rhombohedral MnRh4Ge2 (space group R-3m) | r2SCAN | Rh–Ge nearest-neighbor distance: 2.47 Å | Mn–Rh nearest-neighbor distance: 2.55 Å